DFT results

Formula; Space group; System; Method; d_min(Ni–Te), q = +1 [Å]; d_min(Ni–Te), q = 0 [Å]
rhombohedral antimony telluride; #166; Ni at an interstitial site; hybrid DFT (HSE06); 2.79; 2.56